{"compound": "AuV6", "system": "film with its surfaces parallel to the (10-10) planes, roughly 10 Å in thickness, a {541} face of the cubic parent, outermost vanadium substituted with manganese", "method": "DFT-PBEsol", "electronic density of states near the Fermi level (within about 0.2 eV) [states/eV per atom]": 1.150}
{"compound": "RuCuAl4", "space_group": "P4/nbm", "system": "(100) surface, 11.9 Å film", "method": "PET-OMAD-S (machine-learned potential)", "surface energy [J/m^2]": 1.79}
{"compound": "BaPtZn3", "space_group": "No. 36", "system": "(010) surface plane, 18.0 Å thick", "method": "DFT-HSE06", "remark": "doubtful: it includes the strain energy of another functional's geometry", "surface energy [J/m^2]": 0.48}
{"compound": "O8Ti3W", "space_group": "No. 71", "method": "HSE12s", "highest spin moment of any atom [Bohr magnetons]": 0.739}
{"compound": "S3ScU", "space_group": "No. 63", "system": "substitutional As impurity at the S site (site 1 of 2), with 5.56% arsenic", "method": "DFT-PBEsol", "unit cell dimension a [Å]": 3.663, "unit-cell parameter b [Å]": 12.03, "c-axis length [Å]": 8.958, "average distance from the dopant site to its 4 nearest neighbors [Å]": 2.731, "atomic volume change ΔΩ/Ω0 [%]": 0.557}
{"compound": "IrSiTe", "space_group": "No. 14", "system": "(010) surface plane, 9.4 Å thick", "method": "HSEsol", "electron affinity (EA) [eV]": 4.79}
{"compound": "F6InMoZn", "space_group": "No. 149", "system": "(11-20) surface plane, 11.0 Å thick", "method": "r²SCAN+rVV10", "electron affinity (EA) [eV]": 3.37}
{"compound": "Na3Ba3As2Bi", "space_group": "P-62m", "system": "(10-10) surface, 21.2 Å film", "method": "DFT-HSE06", "average nearest-neighbor distance [Å]": 3.175, "film thickness measured between the outermost atomic centers [Å]": 20.40, "shortest interatomic distance [Å]": 2.930}
{"compound": "Cl2PdSe6", "space_group": "No. 14", "system": "substitutional Te impurity at the Cl site, with 12.5% tellurium", "method": "HSE06+D3(BJ)", "remark": "doubtful: a hybrid seldom loses a moment, so this one has probably kept a false state from its start", "calculated largest eigenvalue gap in the neighborhood of the Fermi level [eV]": 1.356, "calculated E_LUMO − E_HOMO [eV]": 0.000, "total spin magnetic moment of the cell [Bohr magnetons]": 0.000, "highest spin moment of any atom [Bohr magnetons]": 0.000}
{"compound": "beta-GeO8P2Sr", "system": "substitutional Pb impurity at the Ge site, substitution level 1/4", "method": "DFT-PBEsol", "calculated largest eigenvalue gap in the neighborhood of the Fermi level [eV]": 2.520, "calculated E_LUMO − E_HOMO [eV]": 2.520}
{"compound": "anatase TiO2", "space_group": "I41/amd", "system": "Pt substituting for Ti, 1 in 10", "method": "B3LYP", "calculated largest eigenvalue gap in the neighborhood of the Fermi level [eV]": 3.534, "calculated E_LUMO − E_HOMO [eV]": 3.534, "experiment": "undoped TiO2 (anatase, I41/amd): band gap = 3.2 eV (bulk value)"}
{"compound": "ruthenium dioxide", "space_group": "No. 136", "system": "(100) surface plane, 8.9 Å thick", "method": "DFT-PBEsol", "electronic density of states near the Fermi level (within about 0.2 eV) [states/eV per atom]": 0.549}